First-principles data

Task: estimate the PET-MAD-S 1.6 (machine-learned potential) result for Ga<sub>6</sub>Si<sub>5</sub> (R-3c, #167).
Answer: lowest ω<sub>opt</sub>(Γ) (< 0 if imaginary) 62.27 cm-1

Q: What does r²SCAN give for Mg3Ni2Cu (Cmmm)?
A: The lowest ω<sub>opt</sub>(Γ) (< 0 if imaginary) is 44.16 cm-1.

Q: What does PET-MAD-S 1.6 (machine-learned potential) give for AgCuZnSiSe<sub>4</sub> (I-4, #82) (biaxially strained by +0.5% in the (100) plane)?
A: The lowest ω<sub>opt</sub>(Γ) (< 0 if imaginary) is 46.89 cm-1.

Task: estimate the AM05 result for B8 BaO (biaxially strained by +2% in the (10-10) plane).
Answer: lowest ω<sub>opt</sub>(Γ) (< 0 if imaginary) 77.37 cm-1

Q: What does r²SCAN give for zircon LuVO<sub>4</sub> (+2% uniaxial deformation along [110])?
A: The lowest ω<sub>opt</sub>(Γ) (< 0 if imaginary) is 100.0 cm-1, the relative permittivity ε<sub>r</sub> (electronic contribution, averaged over directions) is 4.132 and the orientationally averaged refractive index in the long-wavelength limit is 2.033.

Task: estimate the rVV10 result for PNO<sub>2</sub>F<sub>6</sub> (Cmmm, #65) (1 GPa).
Answer: lowest ω<sub>opt</sub>(Γ) (< 0 if imaginary) 15.45 cm-1

Q: What does r²SCAN give for Rb<sub>5</sub>TlC<sub>2</sub>O<sub>6</sub>F<sub>2</sub> (Pm, #6)?
A: The lowest ω<sub>opt</sub>(Γ) (< 0 if imaginary) is -57.49 cm-1, the relative permittivity ε<sub>r</sub> (electronic contribution, averaged over directions) is 2.546 and the orientationally averaged refractive index in the long-wavelength limit is 1.596.

Q: What does PBEsol give for Bi<sub>2</sub>PS (R-3m, #166)?
A: The lowest ω<sub>opt</sub>(Γ) (< 0 if imaginary) is 64.22 cm-1.

Task: estimate the r²SCAN result for Ag<sub>2</sub>GeS<sub>3</sub> (Cc, #9) (biaxially strained by -0.5% in the (010) plane).
Answer: lowest ω<sub>opt</sub>(Γ) (< 0 if imaginary) 18.31 cm-1

Task: estimate the PBEsol result for BaHgZn2Ga (Imm2) (at 2 GPa).
Answer: lowest ω<sub>opt</sub>(Γ) (< 0 if imaginary) 47.74 cm-1

Task: estimate the rVV10 result for CrIrTe (Cmcm, #63) (+1.2% [010]/[001] shear strain).
Answer: lowest ω<sub>opt</sub>(Γ) (< 0 if imaginary) 71.04 cm-1

Q: What does PBEsol give for LiZn2ScO4 (I-42m) (on the lattice of LiZn2AlO4)?
A: The lowest ω<sub>opt</sub>(Γ) (< 0 if imaginary) is 141.5 cm-1, the relative permittivity ε<sub>r</sub> (electronic contribution, averaged over directions) is 4.043, the orientationally averaged refractive index in the long-wavelength limit is 2.011 and the birefringence (n<sub>e</sub> − n<sub>o</sub>) is 0.011.

Task: estimate the PBEsol result for Sr<sub>2</sub>CaAu (P4mm, #99).
Answer: lowest ω<sub>opt</sub>(Γ) (< 0 if imaginary) 48.59 cm-1, e-ph resistivity at 300 K (I ∥ ab) 21.39 micro-ohm cm, e-ph resistivity at 300 K (I ∥ c) 17.24 micro-ohm cm, electron-phonon coupling constant λ 0.195 and electronic mean free path ℓ at 300 K 11.04 nm

Q: What does HSE06 give for Ca<sub>3</sub>As<sub>2</sub>P (P-62m, #189) (-1.5% uniaxial deformation along [0001])?
A: The lowest ω<sub>opt</sub>(Γ) (< 0 if imaginary) is 92.66 cm-1.

Q: What does r²SCAN give for K2LuAlO4 (P2/m)?
A: The lowest ω<sub>opt</sub>(Γ) (< 0 if imaginary) is 75.48 cm-1, the relative permittivity ε<sub>r</sub> (electronic contribution, averaged over directions) is 3.306 and the orientationally averaged refractive index in the long-wavelength limit is 1.818.

Task: estimate the MACE-MPA-0+D3(BJ) (machine-learned potential) result for Sr<sub>4</sub>NBiO (I4mm, #107).
Answer: lowest ω<sub>opt</sub>(Γ) (< 0 if imaginary) -91.96 cm-1

Q: What does PBEsol give for Hf3ZrCN3 (Pm-3m) (-0.8% biaxial strain in the (110) plane)?
A: The lowest ω<sub>opt</sub>(Γ) (< 0 if imaginary) is 153.1 cm-1.

Task: estimate the PET-OMAD-S (machine-learned potential) result for L12 Ni3Sn (Pm-3m) (+1.6% uniaxial strain along [001], other dimensions held).
Answer: lowest ω<sub>opt</sub>(Γ) (< 0 if imaginary) 141.4 cm-1

Q: What does SevenNet-l3i5 (machine-learned potential) give for GeRu<sub>2</sub>O<sub>6</sub> (P-31m, #162)?
A: The lowest ω<sub>opt</sub>(Γ) (< 0 if imaginary) is 35.19 cm-1.

Task: estimate the optB88-vdW result for Al3InSe4 (Pm-3m).
Answer: lowest ω<sub>opt</sub>(Γ) (< 0 if imaginary) 50.77 cm-1

Task: estimate the r²SCAN result for Ti<sub>2</sub>Pt<sub>2</sub>GeSi (R3m, #160) (-3% biaxial (0001) strain at constant perpendicular cell length).
Answer: lowest ω<sub>opt</sub>(Γ) (< 0 if imaginary) 65.02 cm-1, relative permittivity ε<sub>r</sub> (electronic contribution, averaged over directions) 16.31 and orientationally averaged refractive index in the long-wavelength limit 4.039

Q: What does PBEsol give for Sc<sub>2</sub>AsO<sub>2</sub> (I4/mmm, #139)?
A: The lowest ω<sub>opt</sub>(Γ) (< 0 if imaginary) is 60.31 cm-1.

Q: What does PBEsol give for MgV<sub>2</sub>S<sub>4</sub> (C2/m, #12) (lattice parameters set to MgV<sub>2</sub>Se<sub>4</sub> values)?
A: The lowest ω<sub>opt</sub>(Γ) (< 0 if imaginary) is 121.9 cm-1.

Task: estimate the PET-OMat-S (machine-learned potential) result for AgAlTe<sub>2</sub> (Pmn2<sub>1</sub>, #31) (biaxially strained by +0.8% in the (100) plane).
Answer: lowest ω<sub>opt</sub>(Γ) (< 0 if imaginary) 24.59 cm-1

Task: estimate the rVV10 result for InS (Fmm2).
Answer: lowest ω<sub>opt</sub>(Γ) (< 0 if imaginary) 39.33 cm-1

Q: What does LDA give for cubic Mg<sub>2</sub>Ge?
A: The lowest ω<sub>opt</sub>(Γ) (< 0 if imaginary) is 222.0 cm-1.

Q: What does r²SCAN give for LiBiCl<sub>6</sub> (P312, #149)?
A: The lowest ω<sub>opt</sub>(Γ) (< 0 if imaginary) is 54.91 cm-1.

Task: estimate the HSE06 result for Sr2CaInN (P4/mmm).
Answer: lowest ω<sub>opt</sub>(Γ) (< 0 if imaginary) 76.32 cm-1

Task: estimate the HSE06 result for Sc<sub>2</sub>IrPd (P4/mmm, #123).
Answer: lowest ω<sub>opt</sub>(Γ) (< 0 if imaginary) 92.27 cm-1

Task: estimate the LDA result for AlS (P6<sub>3</sub>/mmc, #194) (3 GPa).
Answer: lowest ω<sub>opt</sub>(Γ) (< 0 if imaginary) 48.77 cm-1

Task: estimate the PBEsol result for RhCu<sub>2</sub>Al<sub>2</sub> (Cm, #8).
Answer: lowest ω<sub>opt</sub>(Γ) (< 0 if imaginary) 127.0 cm-1, electron-phonon coupling constant λ 0.414 and electronic mean free path ℓ at 300 K 7.378 nm

Q: What does PBEsol give for ZnO2 (Pa-3) (-0.5% biaxial strain in the (110) plane)?
A: The lowest ω<sub>opt</sub>(Γ) (< 0 if imaginary) is 126.4 cm-1, the relative permittivity ε<sub>r</sub> (electronic contribution, averaged over directions) is 4.236 and the orientationally averaged refractive index in the long-wavelength limit is 2.058.